Simulation summary

* Cs2KGdF6 (I4/m): r²SCAN hole mass (in the ab plane) 22 m_e, hole mass (along c) 25 m_e
* Ba₂SrCu₂HgO₆ (#123): r²SCAN hole mass (in the ab plane) 0.32 m_e
* BaCuF₅ (#71): r²SCAN hole mass (along a) 0.73 m_e
* CaMg₁₄NiO₁₆ (#47): r²SCAN+U hole mass (along a) 3.6 m_e, hole mass (along b) 18 m_e
* C₂₀H₃₆Cl₂CuN₁₂O₈ (#2): r²SCAN+rVV10 hole mass (along a) 3.1 m_e
* LiBSe₂ (#122): r²SCAN hole mass (in the ab plane) 0.54 m_e, hole mass (along c) 0.32 m_e
* C₂₄H₂₈O₁₁S₂ (#5): r²SCAN+rVV10 hole mass (along b) 26 m_e, hole mass (at 11° from [101]) 31 m_e
* K₃La₃CeSe₈ (#166): r²SCAN+rVV10 hole mass (in the ab plane) 2.1 m_e, hole mass (along c) 6.8 m_e
* CaMgAsI (#166): r²SCAN+rVV10 hole mass (in the ab plane) 0.85 m_e, hole mass (along c) 16 m_e
* Ruddlesden–Popper Li₂SrNb₂O₇ (#139): r²SCAN hole mass (in the ab plane) 2.3 m_e, hole mass (along c) 6.5 m_e
* BaMgCdCl₆ (#163): r²SCAN+rVV10 hole mass (in the ab plane) 7.2 m_e, hole mass (along c) 17 m_e
* RbBa₄P₃O (#140): r²SCAN+rVV10 hole mass (in the ab plane) 0.60 m_e, hole mass (along c) 1.9 m_e
* NaPb2LaBr8 (P2/m): r²SCAN+rVV10 hole mass (at 14° from the normal to the ab plane) 0.73 m_e, hole mass (at 14° from a) 1.7 m_e, hole mass (along b) 13 m_e
* Tl2Sc2US6 (C2/m): r²SCAN+rVV10 hole mass (along b) 6.1 m_e, hole mass (normal to the bc plane) 13 m_e
* TlPbPSe₄ (#33): r²SCAN+rVV10 hole mass (along b) 0.64 m_e, hole mass (along a) 0.67 m_e, hole mass (along c) 1.6 m_e
* Cu2NiTaO6 (P1): r²SCAN+U hole mass (at 6° from the normal to the ac plane) 0.83 m_e, hole mass (at 10° from [10−1]) 22 m_e, hole mass (at 7° from [101]) 41 m_e
* Rb₂MgThTe₄ (#10): r²SCAN+rVV10 hole mass (along a) 0.41 m_e, hole mass (along b) 2.3 m_e, hole mass (normal to the ab plane) 3.8 m_e
* Ni5ZrO4(BO3)2 (Pmc21): r²SCAN+U hole mass (along a) 1.2 m_e
* RbLi₂Be₂H₇ (#62): r²SCAN hole mass (along a) 1.4 m_e, hole mass (along b) 2.5 m_e, hole mass (along c) 2.9 m_e
* CsMgPdF₆ (#74): r²SCAN hole mass (along b) 1.1 m_e, hole mass (along c) 17 m_e, hole mass (along a) 41 m_e
* Ba₂Mn(OH)₆ (#14): r²SCAN+U hole mass (along b) 12 m_e, hole mass (at 2° from the normal to the ab plane) 30 m_e
* C6H10N20O6 (P-1): r²SCAN+rVV10 hole mass (at 6° from [1−10]) 4.3 m_e, hole mass (at 9° from the normal to the ab plane) 29 m_e
* C12H10Br4Hg2N4 (P-1): r²SCAN+rVV10 hole mass (at 4° from [1−10]) 2.0 m_e, hole mass (at 26° from [11−1]) 5.3 m_e, hole mass (at 27° from [111]) 16 m_e
* CsBa(CO₃)F (#187): r²SCAN hole mass (in the ab plane) 3.7 m_e